Relaxed structures from a DFT study of As on Sn's site in free-standing monolayer 1T-SnSe2

They can include metastable forms and reference structures, such as a clean host or a free molecule. Learned potentials proposed many of the starting structures, and made any amorphous part.

A slab (AsSe72Sn35, charge +2, net moment 1 μB), relaxed in r2SCAN+rVV10:
108
Lattice="22.8928 0 0 -11.4464 19.8258 0 0 0 19" pbc="T T F"
Se 19.123 4.353 7.781
Se 17.204 7.679 7.847
Se 21.004 0.874 7.892
Se 9.473 1.094 7.943
Se 13.332 1.076 7.897
Se 17.169 1.053 7.858
Se 7.665 4.396 7.917
Se 11.472 4.377 7.885
Se 15.301 4.363 7.851
Se 0.119 4.509 7.87
Se 3.968 4.548 7.869
Se -1.899 7.743 7.862
Se 1.94 7.749 7.913
Se 9.568 7.686 7.871
Se 13.384 7.674 7.855
Se 5.776 7.763 7.88
Se -3.839 11.047 7.886
Se -0.018 11.04 7.896
Se 3.802 11.027 7.896
Se 7.632 10.993 7.869
Se 11.461 10.972 7.861
Se 15.27 11 7.875
Se 9.498 14.217 7.864
Se 1.868 14.329 7.91
Se 5.688 14.293 7.906
Se 13.337 14.31 7.906
Se -5.785 14.379 7.941
Se -1.963 14.354 7.923
Se 7.59 17.525 7.925
Se 11.321 17.485 7.929
Se -0.06 17.629 7.93
Se 3.783 17.599 7.913
Se 5.567 1.104 8.043
Se -3.91 17.664 7.987
Se -7.754 17.752 8.049
Se 1.498 1.347 8.49
Sn -1.843 3.262 9.266
Sn 17.214 3.267 9.413
Sn -3.778 6.583 9.413
Sn 15.298 6.574 9.424
Sn 13.376 9.866 9.442
Sn 17.182 9.885 9.448
Sn 5.811 3.34 9.538
Sn 9.584 3.303 9.499
Sn 13.389 3.283 9.457
Sn 2.174 3.761 9.525
Sn 7.681 6.624 9.474
Sn 11.486 6.585 9.451
Sn -0.012 6.702 9.466
Sn 3.912 6.775 9.495
Sn 5.743 9.946 9.47
Sn 9.555 9.878 9.451
Sn -1.932 9.952 9.462
Sn 1.896 9.964 9.481
Sn 7.587 13.14 9.472
Sn 11.436 13.132 9.458
Sn -3.852 13.237 9.496
Sn -0.041 13.239 9.487
Sn 3.777 13.214 9.483
Sn 15.255 13.172 9.488
Sn 9.406 16.292 9.494
Sn 13.333 16.422 9.548
Sn -1.956 16.535 9.528
Sn 1.856 16.517 9.497
Sn 5.654 16.468 9.501
As 11.143 19.303 9.507
Sn -0.031 19.822 9.503
Sn 3.779 19.797 9.474
Sn 7.554 19.757 9.454
Sn 7.589 0.02 9.571
Sn -5.778 16.541 9.571
Sn 3.748 0.034 9.764
Se 0.416 1.97 10.555
Se 15.334 2.178 11.026
Se 19.236 2.161 10.96
Se -1.835 5.387 10.966
Se 13.408 5.48 11.024
Se 17.242 5.453 10.986
Se -3.793 8.761 11.022
Se 7.652 8.813 11.046
Se 11.474 8.784 11.026
Se 15.293 8.766 11.016
Se 9.53 12.066 11.039
Se 13.349 12.068 11.041
Se 7.67 2.228 11.121
Se 11.489 2.199 11.067
Se 9.576 5.51 11.054
Se 5.753 5.567 11.072
Se 1.96 5.731 11.148
Se -0.024 8.853 11.057
Se 3.84 8.9 11.081
Se -5.732 12.082 11.058
Se -1.942 12.129 11.064
Se 1.873 12.136 11.07
Se 5.702 12.106 11.068
Se 7.553 15.321 11.1
Se 11.379 15.322 11.059
Se -7.667 15.383 11.126
Se -3.863 15.426 11.112
Se -0.043 15.425 11.086
Se 3.765 15.405 11.082
Se 9.474 18.536 11.075
Se -9.739 18.615 11.13
Se -1.942 18.733 11.115
Se 1.888 18.718 11.074
Se 5.71 18.696 11.069
Se 3.861 2.36 11.161
Se -5.775 18.729 11.219

A slab (AsSe72Sn35, charge +2, net moment 1 μB), relaxed in r2SCAN+rVV10:
108
Lattice="22.8928 0 0 -11.4464 19.8258 0 0 0 19" pbc="T T F"
Se 19.118 4.362 7.776
Se 20.998 0.869 7.876
Se 17.164 1.048 7.866
Se 13.332 1.07 7.922
Se 7.672 4.402 7.926
Se 11.474 4.379 7.903
Se 15.298 4.365 7.862
Se 0.119 4.523 7.855
Se 3.976 4.56 7.864
Se 9.57 7.693 7.9
Se 13.384 7.678 7.881
Se 17.204 7.688 7.868
Se -1.897 7.758 7.883
Se 1.945 7.767 7.939
Se 5.78 7.775 7.912
Se 7.63 10.995 7.921
Se 11.46 10.971 7.899
Se 15.273 11 7.91
Se -3.833 11.053 7.932
Se 9.493 14.207 7.901
Se 13.34 14.299 7.931
Se 7.583 17.513 7.947
Se 11.318 17.471 7.933
Se 5.579 1.102 8.037
Se 9.482 1.089 7.963
Se -0.013 11.049 7.956
Se 3.804 11.034 7.959
Se 1.871 14.326 7.981
Se 5.684 14.286 7.965
Se -5.777 14.372 7.977
Se -1.955 14.351 7.982
Se -0.054 17.621 7.979
Se 3.779 17.59 7.958
Se -3.899 17.656 8.016
Se -7.747 17.741 8.05
Se 1.496 1.349 8.462
Sn -1.842 3.264 9.244
Sn 17.216 3.267 9.414
Sn -3.775 6.583 9.422
Sn 15.3 6.574 9.441
Sn 5.812 3.34 9.533
Sn 9.586 3.303 9.513
Sn 13.392 3.282 9.473
Sn 2.173 3.762 9.501
Sn 7.682 6.624 9.497
Sn 11.488 6.584 9.474
Sn -0.01 6.703 9.474
Sn 3.913 6.775 9.513
Sn 5.745 9.946 9.524
Sn 9.557 9.878 9.493
Sn 13.378 9.866 9.476
Sn 17.184 9.884 9.483
Sn -1.929 9.952 9.507
Sn 1.898 9.964 9.538
Sn 7.589 13.14 9.526
Sn 11.437 13.131 9.492
Sn -3.85 13.237 9.547
Sn 15.257 13.171 9.522
Sn 9.407 16.292 9.516
Sn 5.656 16.469 9.546
As 11.148 19.301 9.496
Sn -0.029 19.822 9.536
Sn 3.782 19.797 9.501
Sn 7.558 19.757 9.455
Sn 7.591 0.02 9.584
Sn -0.039 13.239 9.559
Sn 3.78 13.214 9.556
Sn 13.335 16.421 9.556
Sn -5.776 16.541 9.594
Sn -1.954 16.536 9.578
Sn 1.858 16.517 9.559
Sn 3.747 0.035 9.746
Se 0.413 1.974 10.527
Se 15.342 2.184 11.039
Se 19.247 2.164 10.95
Se -1.831 5.376 10.962
Se 17.247 5.448 10.995
Se 13.412 5.478 11.043
Se 15.295 8.759 11.045
Se 7.665 2.231 11.128
Se 11.491 2.205 11.088
Se 3.854 2.359 11.143
Se 9.577 5.506 11.074
Se 5.752 5.557 11.083
Se 1.958 5.716 11.147
Se -3.794 8.75 11.052
Se -0.025 8.838 11.094
Se 7.657 8.804 11.086
Se 11.478 8.778 11.059
Se 3.842 8.886 11.125
Se -5.735 12.079 11.099
Se -1.946 12.123 11.122
Se 1.875 12.13 11.14
Se 5.709 12.103 11.131
Se 9.538 12.066 11.083
Se 13.351 12.067 11.075
Se 7.563 15.33 11.141
Se 11.385 15.331 11.08
Se -7.67 15.391 11.147
Se -0.044 15.431 11.15
Se 3.773 15.413 11.143
Se 9.483 18.548 11.076
Se -9.741 18.626 11.119
Se -1.947 18.743 11.147
Se 1.892 18.73 11.115
Se 5.722 18.708 11.093
Se -3.87 15.433 11.154
Se -5.785 18.739 11.224

A slab (AsSe72Sn35, charge +2, net moment 1 μB), relaxed in r2SCAN+rVV10:
108
Lattice="22.8928 0 0 -11.4464 19.8258 0 0 0 19" pbc="T T F"
Se 5.69 1.108 7.916
Se 9.527 1.115 7.926
Se 13.362 1.115 7.922
Se 17.201 1.109 7.907
Se 0.001 4.383 7.923
Se 3.806 4.374 7.915
Se 7.627 4.404 7.934
Se 11.444 4.41 7.94
Se 15.263 4.405 7.927
Se 19.087 4.375 7.908
Se -1.914 7.693 7.912
Se 1.914 7.692 7.914
Se 5.729 7.694 7.925
Se 9.541 7.708 7.941
Se 13.349 7.709 7.94
Se 17.163 7.696 7.922
Se -3.829 11.007 7.905
Se 0 11.008 7.898
Se 3.828 11.006 7.906
Se 7.647 11.016 7.924
Se 11.446 11.018 7.931
Se 15.245 11.018 7.924
Se -5.742 14.324 7.916
Se -1.914 14.323 7.899
Se 1.913 14.322 7.898
Se 5.741 14.322 7.912
Se 9.561 14.342 7.911
Se 13.332 14.344 7.914
Se -7.651 17.635 7.928
Se -3.829 17.638 7.917
Se -0.001 17.639 7.906
Se 3.827 17.637 7.911
Se 7.651 17.634 7.92
Se 1.788 1.032 7.962
Se 21.107 1.032 7.956
Se 11.448 17.762 7.96
As -0.001 0.001 9.495
Sn 3.811 0 9.502
Sn 7.628 0 9.503
Sn 11.446 0.001 9.498
Sn 15.264 0 9.495
Sn 19.081 0.001 9.491
Sn -1.906 3.301 9.492
Sn 1.905 3.301 9.498
Sn 5.728 3.307 9.514
Sn 9.543 3.308 9.522
Sn 13.349 3.308 9.518
Sn 17.164 3.308 9.505
Sn -3.815 6.607 9.496
Sn -0.001 6.614 9.487
Sn 3.814 6.607 9.5
Sn 7.636 6.611 9.522
Sn 11.446 6.609 9.525
Sn 15.256 6.611 9.518
Sn -5.724 9.913 9.497
Sn -1.908 9.919 9.478
Sn 1.907 9.919 9.478
Sn 5.723 9.913 9.498
Sn 9.539 9.907 9.521
Sn 13.353 9.907 9.52
Sn -7.633 13.219 9.501
Sn -3.811 13.215 9.479
Sn 0 13.217 9.475
Sn 3.81 13.215 9.477
Sn 7.632 13.22 9.497
Sn 11.446 13.212 9.511
Sn -9.541 16.525 9.499
Sn -5.719 16.519 9.492
Sn -1.903 16.518 9.479
Sn 1.903 16.518 9.477
Sn 5.718 16.519 9.485
Sn 9.54 16.525 9.493
Se -0.002 2.061 11.03
Se -9.663 18.795 11.034
Se 9.66 18.796 11.028
Se 3.793 2.191 11.074
Se 7.618 2.189 11.088
Se 11.447 2.187 11.093
Se 15.275 2.189 11.081
Se 19.097 2.191 11.065
Se -1.887 5.481 11.081
Se 1.884 5.482 11.085
Se 5.704 5.504 11.087
Se 9.533 5.504 11.102
Se 13.361 5.503 11.1
Se 17.188 5.503 11.081
Se -3.8 8.809 11.073
Se -0.001 8.808 11.067
Se 3.799 8.81 11.075
Se 7.616 8.821 11.094
Se 11.446 8.819 11.101
Se 15.276 8.819 11.092
Se -5.717 12.13 11.075
Se -1.905 12.118 11.059
Se 1.905 12.118 11.059
Se 5.717 12.132 11.074
Se 9.532 12.135 11.084
Se 13.359 12.134 11.085
Se -3.818 15.421 11.07
Se 0 15.416 11.059
Se 3.819 15.423 11.066
Se 11.444 15.445 11.07
Se -7.643 15.452 11.087
Se 7.642 15.454 11.081
Se -5.757 18.718 11.088
Se -1.917 18.711 11.076
Se 1.918 18.712 11.073
Se 5.757 18.719 11.079

A slab (AsSe72Sn35, net moment 1 μB), relaxed in r2SCAN+rVV10:
108
Lattice="22.8928 0 0 -11.4464 19.8258 0 0 0 19" pbc="T T F"
Se 1.853 1.067 7.942
Se 5.702 1.095 7.927
Se 9.53 1.095 7.926
Se 13.357 1.095 7.916
Se 17.192 1.096 7.908
Se 21.045 1.067 7.934
Se 0.002 4.403 7.923
Se 3.802 4.388 7.924
Se 7.625 4.401 7.917
Se 11.443 4.402 7.909
Se 15.265 4.404 7.903
Se 19.095 4.388 7.91
Se -1.901 7.709 7.929
Se 1.905 7.709 7.932
Se 5.715 7.707 7.924
Se 9.535 7.711 7.91
Se 13.356 7.713 7.907
Se 17.177 7.71 7.916
Se -3.812 11.019 7.935
Se 0 11.015 7.94
Se 3.812 11.015 7.933
Se 7.629 11.021 7.92
Se 11.447 11.021 7.912
Se 15.264 11.026 7.923
Se -5.722 14.326 7.94
Se -1.909 14.32 7.944
Se 1.906 14.318 7.938
Se 5.722 14.321 7.927
Se 9.547 14.34 7.916
Se 13.348 14.342 7.922
Se -7.632 17.625 7.937
Se -3.82 17.62 7.941
Se -0.003 17.619 7.935
Se 3.818 17.619 7.925
Se 7.634 17.623 7.918
Se 11.449 17.692 7.941
Sn 3.79 0 9.507
Sn 7.619 0 9.511
Sn 11.446 0 9.502
Sn 15.274 0 9.492
Sn 19.105 0 9.49
Sn -1.893 3.28 9.494
Sn 1.892 3.281 9.5
Sn 5.717 3.301 9.497
Sn 9.536 3.303 9.492
Sn 13.356 3.303 9.482
Sn 17.176 3.301 9.477
Sn -3.809 6.597 9.493
Sn 0 6.601 9.507
Sn 3.809 6.598 9.505
Sn 7.628 6.607 9.491
Sn 11.446 6.609 9.481
Sn 15.265 6.607 9.482
Sn -5.723 9.913 9.5
Sn -1.908 9.909 9.513
Sn 1.907 9.91 9.514
Sn 5.723 9.913 9.501
Sn 9.538 9.915 9.487
Sn 13.354 9.916 9.487
Sn -7.636 13.228 9.507
Sn -3.818 13.218 9.519
Sn 0 13.217 9.52
Sn 3.818 13.218 9.511
Sn 7.636 13.228 9.498
Sn 11.446 13.224 9.49
Sn -9.551 16.543 9.505
Sn -5.728 16.526 9.521
Sn -1.91 16.523 9.52
Sn 1.91 16.523 9.511
Sn 5.728 16.525 9.502
Sn 9.548 16.545 9.495
As -11.445 19.823 9.491
Se -0.001 2.14 11.054
Se 3.81 2.201 11.077
Se 7.628 2.207 11.076
Se 11.45 2.207 11.067
Se 15.268 2.207 11.059
Se 19.079 2.201 11.061
Se -1.902 5.484 11.075
Se 1.899 5.485 11.082
Se 5.724 5.503 11.073
Se 9.54 5.508 11.063
Se 13.356 5.507 11.057
Se 17.169 5.5 11.059
Se -3.818 8.8 11.077
Se -0.001 8.803 11.088
Se 3.817 8.805 11.082
Se 7.635 8.811 11.068
Se 11.447 8.812 11.061
Se 15.259 8.808 11.065
Se -5.731 12.116 11.084
Se -1.91 12.112 11.094
Se 1.911 12.115 11.091
Se 5.731 12.119 11.078
Se 9.543 12.118 11.067
Se 13.348 12.117 11.069
Se -7.649 15.438 11.089
Se -3.82 15.422 11.097
Se 0.003 15.424 11.093
Se 3.823 15.425 11.084
Se 7.645 15.437 11.076
Se 11.443 15.426 11.07
Se -5.747 18.73 11.092
Se -1.911 18.73 11.086
Se 1.917 18.731 11.077
Se 5.747 18.73 11.071
Se -9.599 18.759 11.059
Se 9.592 18.756 11.051

A slab (AsSe72Sn35, charge +1), relaxed in r2SCAN+rVV10:
108
Lattice="22.8928 0 0 -11.4464 19.8258 0 0 0 19" pbc="T T F"
Se 5.691 1.101 7.9
Se 9.533 1.1 7.916
Se 13.367 1.099 7.927
Se 17.202 1.101 7.922
Se -0.004 4.388 7.936
Se 3.796 4.38 7.904
Se 7.629 4.405 7.905
Se 11.45 4.406 7.915
Se 15.267 4.403 7.92
Se 19.093 4.378 7.919
Se -1.907 7.696 7.936
Se 1.904 7.698 7.933
Se 5.716 7.705 7.918
Se 9.54 7.711 7.913
Se 13.356 7.709 7.917
Se 17.176 7.701 7.925
Se -3.816 11.012 7.93
Se 0 11.009 7.933
Se 3.816 11.016 7.933
Se 7.633 11.025 7.922
Se 11.446 11.018 7.911
Se 15.26 11.021 7.919
Se -5.733 14.325 7.926
Se -1.91 14.32 7.929
Se 1.914 14.322 7.936
Se 5.733 14.329 7.94
Se 9.552 14.348 7.913
Se 13.337 14.346 7.906
Se -7.649 17.632 7.925
Se -3.826 17.627 7.924
Se 0.004 17.624 7.931
Se 3.829 17.629 7.942
Se 7.645 17.634 7.943
Se 1.783 1.033 7.962
Se 21.103 1.032 7.972
Se 11.444 17.763 7.966
As 0 0 9.499
Sn 3.815 0 9.488
Sn 7.626 0 9.491
Sn 11.446 0 9.502
Sn 15.267 0 9.512
Sn 19.078 0.001 9.51
Sn -1.908 3.304 9.506
Sn 1.907 3.304 9.495
Sn 5.727 3.307 9.475
Sn 9.54 3.305 9.487
Sn 13.353 3.305 9.497
Sn 17.166 3.307 9.496
Sn -3.813 6.605 9.507
Sn 0 6.613 9.516
Sn 3.813 6.605 9.497
Sn 7.632 6.61 9.486
Sn 11.447 6.609 9.493
Sn 15.261 6.61 9.497
Sn -5.723 9.913 9.502
Sn -1.908 9.914 9.512
Sn 1.908 9.914 9.512
Sn 5.723 9.913 9.501
Sn 9.538 9.912 9.491
Sn 13.355 9.912 9.491
Sn -7.633 13.221 9.495
Sn -3.814 13.217 9.506
Sn 0 13.217 9.51
Sn 3.814 13.217 9.516
Sn 7.633 13.222 9.505
Sn 11.447 13.213 9.483
Sn -9.539 16.521 9.494
Sn -5.719 16.52 9.505
Sn -1.907 16.521 9.506
Sn 1.906 16.521 9.516
Sn 5.719 16.52 9.525
Sn 9.538 16.522 9.504
Se 0.004 2.062 11.032
Se -9.656 18.794 11.026
Se 9.663 18.794 11.036
Se 3.801 2.192 11.056
Se 7.616 2.198 11.06
Se 11.443 2.203 11.073
Se 15.274 2.2 11.078
Se 19.096 2.194 11.074
Se -1.89 5.479 11.094
Se 1.894 5.477 11.087
Se 5.713 5.496 11.062
Se 9.532 5.504 11.067
Se 13.357 5.506 11.075
Se 17.18 5.5 11.077
Se -3.813 8.805 11.084
Se 0 8.807 11.091
Se 3.813 8.801 11.081
Se 7.631 8.81 11.07
Se 11.446 8.817 11.07
Se 15.262 8.814 11.074
Se -5.73 12.125 11.078
Se -1.91 12.117 11.087
Se 1.907 12.115 11.09
Se 5.73 12.121 11.085
Se 9.543 12.129 11.069
Se 13.352 12.131 11.065
Se -7.647 15.449 11.082
Se -3.822 15.424 11.083
Se -0.003 15.421 11.088
Se 3.818 15.422 11.097
Se 7.65 15.447 11.096
Se 11.449 15.439 11.063
Se -5.756 18.725 11.079
Se -1.921 18.727 11.077
Se 1.914 18.727 11.087
Se 5.757 18.725 11.1

A slab (AsSe72Sn35, charge +1), relaxed in r2SCAN+rVV10:
108
Lattice="22.8928 0 0 -11.4464 19.8258 0 0 0 19" pbc="T T F"
Se -9.819 17.585 7.56
Se -7.497 17.889 7.704
Se 1.907 1.228 7.942
Se 9.561 1.128 7.981
Se 13.374 1.112 8.013
Se 17.201 1.077 8.023
Se 20.982 1.12 7.954
Se 5.766 1.207 7.959
Se 19.063 4.43 8.005
Se 0.006 4.452 7.994
Se 3.86 4.492 7.999
Se 7.663 4.465 8.034
Se -1.934 14.31 8.039
Se -3.867 17.625 7.956
Se -0.012 17.622 7.987
Se 3.816 17.604 8.029
Se 11.464 4.433 8.055
Se 15.267 4.415 8.051
Se -1.92 7.729 8.058
Se 1.911 7.739 8.06
Se 9.554 7.742 8.113
Se 13.355 7.733 8.126
Se 17.162 7.715 8.089
Se 5.75 7.761 8.08
Se -3.845 11.01 8.09
Se -0.012 11.018 8.069
Se 3.823 11.028 8.099
Se -5.778 14.297 8.098
Se 1.91 14.307 8.058
Se 7.679 17.536 8.136
Se 11.432 11.026 8.197
Se 15.25 10.997 8.158
Se 7.663 11.06 8.154
Se 5.748 14.313 8.152
Se 13.327 14.23 8.284
Se 9.601 14.433 8.297
As 0.109 0.159 9.434
Sn 7.646 0.038 9.523
Sn 3.839 0.1 9.514
Sn 20.979 3.3 9.511
Sn 1.95 3.367 9.529
Sn 11.455 0.012 9.565
Sn 15.274 0.006 9.596
Sn 19.14 -0.001 9.593
Sn 9.553 3.32 9.605
Sn 13.365 3.302 9.619
Sn 17.181 3.288 9.599
Sn 5.758 3.356 9.585
Sn -0.005 6.619 9.613
Sn 3.826 6.636 9.629
Sn 19.08 6.593 9.635
Sn -3.816 13.205 9.646
Sn -0.013 13.22 9.631
Sn -5.667 16.501 9.615
Sn -1.909 16.532 9.567
Sn 1.878 16.527 9.599
Sn 7.646 6.623 9.659
Sn 11.456 6.603 9.682
Sn 15.272 6.592 9.67
Sn -1.912 9.91 9.652
Sn 1.896 9.919 9.654
Sn 5.712 9.914 9.69
Sn 9.538 9.891 9.741
Sn 17.173 9.883 9.698
Sn 3.787 13.215 9.683
Sn 5.644 16.536 9.676
Sn 13.359 9.889 9.759
Sn 11.443 13.148 9.84
Sn 7.589 13.184 9.777
Sn 15.264 13.156 9.757
Sn 13.257 16.444 9.94
Sn 9.274 16.444 10.012
Se 0.014 2.034 11.018
Se 3.835 2.229 11.13
Se -1.923 18.734 11.117
Se -9.44 18.805 11.112
Se -5.719 18.757 11.072
Se 7.641 2.205 11.156
Se 11.448 2.19 11.173
Se 15.279 2.195 11.185
Se 19.12 2.203 11.151
Se -1.875 5.444 11.172
Se 1.894 5.473 11.181
Se 5.725 5.514 11.207
Se 9.541 5.494 11.23
Se 13.366 5.481 11.236
Se 17.191 5.472 11.213
Se -3.795 8.784 11.243
Se -0.005 8.8 11.223
Se 3.792 8.797 11.241
Se -1.913 12.123 11.223
Se 1.875 12.119 11.238
Se -3.813 15.442 11.193
Se -0.034 15.441 11.178
Se 3.748 15.436 11.235
Se -7.597 15.493 11.244
Se 1.898 18.732 11.158
Se 5.736 18.745 11.19
Se 9.593 18.728 11.165
Se 7.615 8.804 11.277
Se 11.447 8.787 11.31
Se 15.285 8.778 11.291
Se -5.693 12.116 11.284
Se 5.668 12.086 11.3
Se 9.501 12.103 11.365
Se 13.371 12.076 11.396
Se 7.446 15.348 11.44
Se 11.385 15.443 11.419

A slab (AsSe72Sn35, charge +1), relaxed in r2SCAN+rVV10:
108
Lattice="22.8928 0 0 -11.4464 19.8258 0 0 0 19" pbc="T T F"
Se 1.722 0.372 7.651
Se 11.985 18.149 7.652
Se 5.677 1.079 7.923
Se 7.602 4.403 7.947
Se 11.435 11.041 7.946
Se 13.351 14.37 7.923
Se -7.39 17.484 7.895
Se 9.533 1.089 7.974
Se 13.36 1.095 8.025
Se 11.443 4.402 7.97
Se 15.272 4.4 8.024
Se 5.691 7.704 7.993
Se 9.524 7.718 7.957
Se 13.355 7.715 7.97
Se 17.178 7.708 8.024
Se -3.784 10.982 8.031
Se 7.62 11.046 7.994
Se 15.27 11.025 7.973
Se -5.647 14.271 7.996
Se -1.874 14.3 8.049
Se -3.736 17.582 7.997
Se 0.044 17.611 8.032
Se 17.184 1.091 8.093
Se 3.685 4.349 8.075
Se 19.094 4.398 8.093
Se -1.891 7.676 8.068
Se 1.883 7.686 8.091
Se 0.012 10.999 8.068
Se 3.804 11.021 8.05
Se 1.927 14.316 8.068
Se 5.732 14.352 8.091
Se 9.522 14.46 8.076
Se 3.854 17.625 8.069
Se 20.952 1.121 8.157
Se 0.043 4.325 8.168
Se 7.723 17.626 8.168
Sn -9.415 16.591 9.441
Sn -7.63 19.684 9.441
Sn 5.703 3.275 9.508
Sn 9.523 3.302 9.531
Sn 7.626 6.601 9.537
Sn 11.436 6.614 9.534
Sn 9.543 9.921 9.536
Sn 13.348 9.928 9.531
Sn -7.609 13.225 9.534
Sn 11.462 13.249 9.507
Sn -3.812 19.803 9.535
Sn 11.444 0.002 9.59
Sn 15.251 0.017 9.643
Sn 13.338 3.312 9.581
Sn 17.149 3.317 9.649
Sn 3.827 6.628 9.62
Sn 15.247 6.619 9.581
Sn 19.057 6.61 9.642
Sn -5.726 9.914 9.589
Sn -1.909 9.906 9.636
Sn 5.722 9.914 9.586
Sn -3.791 13.187 9.612
Sn 0.01 13.212 9.642
Sn 7.62 13.198 9.62
Sn -5.634 16.47 9.591
Sn -1.87 16.516 9.612
Sn 1.913 16.526 9.637
Sn 19.073 0.041 9.718
Sn 20.948 3.288 9.718
Sn -0.03 6.632 9.689
Sn 1.908 9.917 9.651
Sn 3.812 13.215 9.652
Sn 5.688 16.536 9.69
As 22.814 0.045 9.769
Sn 1.863 3.483 9.904
Sn 9.362 16.471 9.904
Se 3.76 2.078 11.048
Se 11.527 15.53 11.048
Se 7.596 2.197 11.097
Se 11.413 2.216 11.143
Se 5.718 5.469 11.128
Se 9.52 5.506 11.109
Se 13.322 5.526 11.141
Se 7.639 8.807 11.123
Se 11.439 8.828 11.109
Se 15.233 8.834 11.142
Se 9.57 12.14 11.128
Se 13.342 12.149 11.096
Se -7.641 15.413 11.103
Se -9.444 18.67 11.117
Se -5.722 18.737 11.103
Se 15.225 2.227 11.204
Se 17.131 5.527 11.203
Se -3.829 8.812 11.199
Se -0.008 8.828 11.241
Se 3.839 8.814 11.199
Se -5.735 12.112 11.159
Se -1.904 12.108 11.213
Se 1.914 12.112 11.23
Se 5.732 12.094 11.199
Se -3.788 15.404 11.195
Se 0.009 15.421 11.214
Se 3.798 15.419 11.242
Se -1.91 18.737 11.16
Se 1.9 18.736 11.2
Se -0.012 2.162 11.297
Se 19.027 2.232 11.293
Se -1.914 5.507 11.255
Se 1.917 5.617 11.348
Se 7.541 15.358 11.349
Se 5.721 18.73 11.255
Se 9.569 18.756 11.296

A slab (AsSe72Sn35, charge +1), relaxed in HSE06:
108
Lattice="22.9362 0 0 -11.4681 19.8634 0 0 0 19" pbc="T T F"
Se 5.701 1.098 7.923
Se 9.547 1.095 7.929
Se 13.388 1.095 7.928
Se 17.236 1.099 7.922
Se 3.801 4.387 7.924
Se 7.638 4.41 7.913
Se 11.467 4.411 7.909
Se 15.297 4.411 7.911
Se 19.135 4.387 7.923
Se 5.722 7.72 7.93
Se 9.553 7.727 7.91
Se 13.382 7.727 7.909
Se 17.214 7.721 7.929
Se 7.643 11.048 7.93
Se 11.468 11.043 7.912
Se 15.293 11.048 7.929
Se 9.569 14.378 7.923
Se 13.367 14.378 7.923
Se 1.777 1.026 7.987
Se 21.159 1.027 7.988
Se 0 4.395 7.956
Se -1.906 7.715 7.956
Se 1.906 7.714 7.957
Se -3.818 11.038 7.955
Se 0 11.032 7.965
Se 3.818 11.038 7.956
Se -1.914 14.347 7.966
Se 1.914 14.347 7.965
Se -5.74 14.356 7.958
Se 5.741 14.356 7.957
Se -7.661 17.665 7.957
Se -3.834 17.656 7.957
Se 0 17.651 7.955
Se 3.834 17.656 7.956
Se 7.662 17.666 7.955
Se 11.469 17.811 7.988
As 0.001 -0.002 9.5
Sn 3.823 0 9.501
Sn 7.641 0 9.501
Sn 11.468 0 9.5
Sn 15.296 0 9.499
Sn 19.114 0.001 9.501
Sn -1.911 3.31 9.503
Sn 1.909 3.31 9.502
Sn 5.737 3.312 9.476
Sn 9.558 3.311 9.474
Sn 13.378 3.311 9.473
Sn 17.199 3.313 9.475
Sn -3.82 6.617 9.5
Sn 0 6.625 9.525
Sn 3.82 6.617 9.502
Sn 7.646 6.622 9.475
Sn 11.468 6.621 9.468
Sn 15.29 6.622 9.474
Sn -5.734 9.932 9.5
Sn -1.912 9.933 9.526
Sn 1.912 9.933 9.526
Sn 5.734 9.932 9.501
Sn 9.556 9.931 9.475
Sn 13.38 9.931 9.474
Sn -7.647 13.246 9.501
Sn -3.822 13.241 9.527
Sn 0 13.242 9.532
Sn 3.822 13.241 9.526
Sn 7.648 13.247 9.502
Sn 11.468 13.238 9.476
Sn -9.556 16.552 9.503
Sn -5.73 16.551 9.527
Sn -1.91 16.553 9.526
Sn 1.91 16.553 9.526
Sn 5.73 16.551 9.525
Sn 9.556 16.553 9.502
Se 0 2.053 11.016
Se 3.806 2.197 11.046
Se 7.634 2.207 11.045
Se 11.468 2.213 11.044
Se 15.302 2.207 11.043
Se 19.129 2.198 11.047
Se 5.728 5.507 11.045
Se 9.555 5.516 11.035
Se 13.382 5.516 11.034
Se 17.208 5.508 11.044
Se 7.65 8.825 11.046
Se 11.468 8.831 11.035
Se 15.286 8.825 11.045
Se 9.563 12.149 11.045
Se 13.374 12.149 11.045
Se 11.468 15.469 11.046
Se -9.689 18.837 11.016
Se 9.69 18.837 11.016
Se -1.899 5.488 11.079
Se 1.898 5.487 11.08
Se -3.825 8.816 11.071
Se 0 8.821 11.089
Se 3.825 8.816 11.073
Se -5.745 12.142 11.072
Se -1.914 12.137 11.091
Se 1.914 12.137 11.091
Se 5.746 12.143 11.072
Se -7.665 15.475 11.08
Se -3.828 15.453 11.089
Se 0 15.452 11.091
Se 3.829 15.453 11.088
Se 7.665 15.476 11.079
Se -5.767 18.765 11.08
Se -1.92 18.768 11.072
Se 1.921 18.768 11.071
Se 5.767 18.765 11.078
